Computed values

| Formula | Case | Functional | Ir(5d) character of the attached electron's orbital at the anion's equilibrium geometry [%] | r_rms of the extra electron's orbital in the relaxed anion [Å] |
|---|---|---|---|---|
| gaseous IrMe | name: methyliridium | ωB97M-V//ωB97X-D3(BJ) | 97 | 1.2 |